Simulation summary

According to GGA-PBE, triclinic Ge2HfN4O2Si (No. 1) (+2% [010] uniaxial strain, lateral dimensions fixed) has a hole mass (harmonic mean over directions) of 2.792 m_e and a uniaxial stress, positive in tension of 3.420 GPa.